Simulation summary

PBEsol on HSE06 geometries run on wurtzite AlN (P63mc), Zr on Al's site next to a vacancy of Al, charge +1, spin 3/2, about Cs symmetry, nucleus: Al with 4 N at 1.87 to 1.88 Å, 1.88 Å from the atom with the most spin, mean of 2 alike (remark: the ground state is unsure) finished: ²⁷Al CQ = 2.76 MHz, site spin magnetisation (Voronoi-cell integration) = 0.002 electrons
r2SCAN on HSE06 geometries run on α-Al₂O₃, gallium incorporated on the aluminum sublattice adjacent to nitrogen incorporated on the oxygen sublattice, charge +2, spin 1/2, about C1 symmetry, nucleus: Al with 6 O at 1.84 to 2.04 Å, 2.88 Å from the atom with the most spin finished: ²⁷Al CQ = 5.93 MHz, site spin magnetisation (Voronoi-cell integration) = 0.009 electrons